Computed values

We ran HSE on Cl6Cs2CuPb (space group I4/mmm, no. 139) and found that its theoretical smallest direct gap is 0.67 eV.